Simulation summary

Compound & Symmetry & Case & Theory & Result \\
\hline
tetragonal Ba$_{2}$CdSe$_{2}$F$_{2}$ & P$\bar{4}$m2, tetragonal & - & LDA & C$_{13}$ 46.10 GPa; C$_{33}$ 66.65 GPa; C$_{44}$ 35.34 GPa; isotropic Poisson ratio (VRH) 0.296; longitudinal sound velocity v$_{l}$ (polycrystalline) 4.004 km s⁻¹; transverse sound velocity v$_{t}$ of the polycrystalline aggregate 2.155 km s⁻¹ \\
tetragonal Cs$_{2}$SeI$_{4}$ & I4/mmm, tetragonal & -2.4% biaxial strain in the (001) plane & r²SCAN & static dielectric constant κ 7 \\
rhombohedral RbO$_{3}$Br & R3m, rhombohedral & - & PBEsol & G$_{H}$ 13.28 GPa; Young's modulus (Voigt–Reuss–Hill average) 32.64 GPa; C$_{11}$ 44.62 GPa; C$_{12}$ 12.95 GPa; C$_{13}$ 11.97 GPa \\
orthorhombic Zn$_{2}$CdS$_{2}$Se & Cmc2$_{1}$, orthorhombic & - & PBEsol & softest optical mode frequency at q = 0 (negative if unstable) 49.21 cm^-1; ⟨ε$_{∞}$⟩ 6.557; direction-averaged n(0) 2.561 \\